Calculated properties

With ωB97M-V//ωB97X-D3(BJ), we obtain for the gas-phase bond fission of CrO2H2 yielding CrO2H + H (remark: not checked against measurements; the double hybrid and the other functionals disagree) a bond dissociation energy at 0 K of 2.10 eV.
Calculations on the gas-phase dissociation PhCOOH → Ph + HOCO (parent molecule: benzoic acid) with B2GP-PLYP-D3(BJ)//ωB97X-D3(BJ) (remark: not checked against measurements) yield a bond dissociation energy at 0 K of 4.62 eV.
Calculations on the gas-phase bond fission of CCl2Br yielding CCl2 + Br with PBE0-D3(BJ)//ωB97X-D3(BJ) (remark: not checked against measurements) yield a bond dissociation energy at 0 K of 2.46 eV.
Calculations on the gas-phase dissociation Ru(allyl)2 → Ru(allyl) + allyl with r2SCAN-D4//ωB97X-D3(BJ) (remark: not checked against measurements; a ground state's spin is unsure) yield a bond dissociation energy at 0 K of 3.15 eV.
With ωB97M-V//ωB97X-D3(BJ), we obtain for the gas-phase dissociation TiCp(OH)3 → TiCp(OH)2 + OH (remark: not checked against measurements) a bond dissociation energy at 0 K of 3.83 eV.
Calculations on the gas-phase dissociation SiMe2I2 → SiMeI2 + CH3 with CCSD(T)//ωB97X-D3(BJ) (remark: not checked against measurements) yield a bond dissociation energy at 0 K of 3.77 eV.
Calculations on the gas-phase dissociation InH2(NEtMe) → InH(NEtMe) + H with ωB97M-V//ωB97X-D3(BJ) (remark: not checked against measurements) yield a bond dissociation energy at 0 K of 3.07 eV.
With r2SCAN-D4//ωB97X-D3(BJ), we obtain for the gas-phase bond fission of NiO2 yielding NiO + O (remark: not checked against measurements; a ground state's spin is unsure) a bond dissociation energy at 0 K of 3.19 eV.
With ωB97M-V//ωB97X-D3(BJ), we obtain for the separation of gas-phase B(SH) into neutral B and SH fragments (remark: not checked against measurements) a bond dissociation energy at 0 K of 4.18 eV.
With B2GP-PLYP-D3(BJ)//ωB97X-D3(BJ), we obtain for the gas-phase bond fission of TeHF yielding TeH + F (remark: not checked against measurements) a bond dissociation energy at 0 K of 3.31 eV.
With r2SCAN-D4//ωB97X-D3(BJ), we obtain for the gas-phase bond fission of NiOI yielding NiO + I (remark: not checked against measurements) a bond dissociation energy at 0 K of 2.56 eV.
Calculations on vapor-phase CH2SH splitting into neutral CH2 and SH fragments (parent molecule: sulfanylmethyl radical) with r2SCAN-D4//ωB97X-D3(BJ) (remark: not checked against measurements) yield a bond dissociation energy at 0 K of 3.74 eV.
With CCSD(T)//ωB97X-D3(BJ), we obtain for the gas-phase bond fission of WOCl yielding WCl + O (remark: not checked against measurements; some of this molecule's thresholds have a large triples correction) a bond dissociation energy at 0 K of 7.62 eV.
With B2GP-PLYP-D3(BJ)//ωB97X-D3(BJ), we obtain for vapor-phase InCl2(AsH3) splitting into neutral InCl2 and AsH3 fragments (remark: not checked against measurements) a bond dissociation energy at 0 K of 0.42 eV.
With ωB97M-V//ωB97X-D3(BJ), we obtain for the gas-phase bond fission of TaCl4(NH2) yielding TaCl3(NH2) + Cl (remark: not checked against measurements) a bond dissociation energy at 0 K of 3.84 eV.
Calculations on the gas-phase dissociation WBr5 → WBr4 + Br with CCSD(T)//ωB97X-D3(BJ) (remark: not checked against measurements) yield a bond dissociation energy at 0 K of 2.00 eV.
Calculations on the gas-phase bond fission of SeCl4 yielding SeCl3 + Cl with CCSD(T)//ωB97X-D3(BJ) (remark: not checked against measurements) yield a bond dissociation energy at 0 K of 1.87 eV.
With r2SCAN-D4//ωB97X-D3(BJ), we obtain for the gas-phase dissociation InHMe2 → InMe2 + H (remark: not checked against measurements) a bond dissociation energy at 0 K of 2.89 eV.
Calculations on the gas-phase bond fission of MoO2(OH)2 yielding MoO(OH)2 + O with PBE0-D3(BJ)//ωB97X-D3(BJ) (remark: not checked against measurements; a ground state's spin is unsure) yield a bond dissociation energy at 0 K of 6.36 eV.
Calculations on the gas-phase dissociation Si(OEt)3 → Si(OEt)2 + OEt with B2GP-PLYP-D3(BJ)//ωB97X-D3(BJ) (remark: not checked against measurements; a structure keeps a stray imaginary mode) yield a bond dissociation energy at 0 K of 2.85 eV.
Calculations on vapor-phase IrCl(OH) splitting into neutral IrCl and OH fragments with r2SCAN-D4//ωB97X-D3(BJ) (remark: not checked against measurements) yield a bond dissociation energy at 0 K of 3.98 eV.
With ωB97M-V//ωB97X-D3(BJ), we obtain for the gas-phase dissociation Ru(CO)(N2) → Ru(CO) + N2 (remark: not checked against measurements) a bond dissociation energy at 0 K of 0.76 eV.
Calculations on the gas-phase bond fission of NiCl2(C2H4) yielding NiCl(C2H4) + Cl with B2GP-PLYP-D3(BJ)//ωB97X-D3(BJ) (remark: not checked against measurements; spin-contaminated) yield a bond dissociation energy at 0 K of 2.17 eV.
With CCSD(T)//ωB97X-D3(BJ), we obtain for the gas-phase dissociation MgHCl → MgH + Cl (remark: not checked against measurements) a bond dissociation energy at 0 K of 4.89 eV.
With CCSD(T)//ωB97X-D3(BJ), we obtain for the gas-phase dissociation SiEt(NMe2) → SiEt + NMe2 (remark: not checked against measurements) a bond dissociation energy at 0 K of 4.06 eV.
With ωB97M-V//ωB97X-D3(BJ), we obtain for the gas-phase dissociation Fe(CO)3 → Fe(CO)2 + CO (remark: not checked against measurements) a bond dissociation energy at 0 K of 1.13 eV.
Calculations on the gas-phase dissociation HfCp2(OMe)2 → HfCp2(OMe) + OCH3 with PBE0-D3(BJ)//ωB97X-D3(BJ) (remark: not checked against measurements) yield a bond dissociation energy at 0 K of 4.08 eV.
Calculations on the gas-phase dissociation TiMeCl → TiCl + CH3 with PBE0-D3(BJ)//ωB97X-D3(BJ) (remark: not checked against measurements) yield a bond dissociation energy at 0 K of 2.65 eV.
With ωB97M-V//ωB97X-D3(BJ), we obtain for the gas-phase dissociation SiCl4(PMe3) → SiCl4 + PMe3 (remark: not checked against measurements) a bond dissociation energy at 0 K of 0.14 eV.
With r2SCAN-D4//ωB97X-D3(BJ), we obtain for the gas-phase bond fission of SiF3(OCH2CF3) yielding SiF2(OCH2CF3) + F (remark: not checked against measurements) a bond dissociation energy at 0 K of 6.83 eV.
Calculations on the gas-phase diatomic SbH dissociating to Sb + H with ωB97M-V//ωB97X-D3(BJ) (remark: not checked against measurements) yield a bond dissociation energy at 0 K of 2.52 eV.
With ωB97M-V//ωB97X-D3(BJ), we obtain for the gas-phase dissociation HfCp(NH2) → HfCp + NH2 (remark: not checked against measurements; spin-contaminated) a bond dissociation energy at 0 K of 4.52 eV.